DFT results

r2SCAN ΔSCF on r2SCAN+rVV10 geometries gives a Mo atom (in Cl2MoO2; bonded to 2 O and 2 Cl, and to 2 O of the surface) of reacted MoO2Cl2 (split into Cl2MoO (on O) and O (on Si)) on Si(111), with one OH on each top Si atom (coverage 0.87 per nm²) (remark: not checked against measurements; an idealized termination; other products may be lower; less sure for a transition metal in a compound) an initial-state part of the Mo 3d5/2 shift (relative to Mo bonded to 2 O and 2 Cl in gaseous MoO2Cl2) of -3.22 eV.